Computed values

ilmenite-type MgSnO3 (R-3) by r²SCAN -> crystallographic density D$_{x}$ 5.62 g cm⁻³, energy relative to the most stable decomposition products 9 meV/atom, E$_{coh}$ per atom 5.01 eV atom⁻¹
monoclinic Mn$_{3}$Al$_{4}$Ge$_{2}$ (C2), double counting: fixed, bands: r2scan, kelvin: 600 by r2SCAN+DMFT at 600 K with a fixed double counting -> change in resistivity ρ on lowering the assumed scattering rate from Γ to Γ/10 3 %, paramagnetic DMFT electronic thermal conductivity at 600 K 3.9 W/mK
Ni2Be2P (P-3m1) by r²SCAN -> theoretical band gap 0.0 eV
Tb2Al (I4/mcm) by GGA-PBEsol -> modulus of elasticity in shear 19 GPa, Young's modulus 50 GPa